We ran vdW-DF3-opt2 on the (010) facet of intermetallic PtNiZn3 [C2/c, No. 15] (slab thickness = 13.6 Å) and found that its average DOS within approximately ±0.2 eV of the Fermi level is 0.307 states/eV per atom.

We ran vdW-DF-cx on a film with its surfaces parallel to the (100) planes of barium nickel oxide (BaNiO2) (thickness ~14 Å, Se replacing the outermost O atoms) and found that its average DOS within approximately ±0.2 eV of the Fermi level is 0.318 states/eV per atom, its spin polarisation in the vicinity of the Fermi level is 13.08 % and its largest atomic spin magnetic moment is 0.092 Bohr magnetons.

We ran r²SCAN on a film with its surfaces parallel to the (0001) planes of intermetallic Rh2Ni3 (~10 Å thick ({111} of the parent cubic lattice), outermost Ni replaced by Pt) and found that its average DOS within approximately ±0.2 eV of the Fermi level is 1.148 states/eV per atom.

We ran optB88-vdW on the (100) facet of intermetallic ZrNbGa [P4/nmm, No. 129] (slab thickness = 3.8 Å) and found that its average DOS within approximately ±0.2 eV of the Fermi level is 1.301 states/eV per atom.